{"compound": "GB diffusion of Cl in fcc Rh, Σ9 (114)[1-10] symmetric tilt boundary", "method": "RPBE", "remark": "the same calculation in r2SCAN missed its lab check", "Arrhenius activation energy for diffusion along [1-10], including any point-defect formation term [eV]": 1.70, "Arrhenius activation energy for diffusion along [22-1], including any point-defect formation term [eV]": 2.12}
{"compound": "N migration in bulk fcc Ir", "method": "RPBE", "remark": "the same calculation in r2SCAN missed its lab check", "Q (formation + migration) [eV]": 2.01}